Computed values

Calculations on trigonal Cd₂Mg₂Se₃Te (space group P3m1) with HSE06 yield a calculated band gap of 1.38 eV.
Calculations on monoclinic PtGe₂O₄ (space group P2₁/c) with CAM-B3LYP yield a calculated band gap of 4.34 eV.